Calculated properties

MgZnO2 (Pmc21) with Nb on 12.5% of the Mg sites (2.6×10²¹ cm⁻³) (ordered alloy, periodic array of neutral dopants, at the undoped r2SCAN lattice, no spin-orbit coupling) was studied in LAK on r2SCAN geometries (remark: the same calculation in HSE06 missed its lab check), where its conductivity effective mass along a for the undoped host with rigid bands filled to the same electron concentration equals 0.587 m₀, its electron optical effective mass along b from the rigid bands of the pristine host at equal carrier density equals 0.606 m₀ and its conductivity effective mass along c (pristine host, rigid-band model, same electron density) equals 0.596 m₀.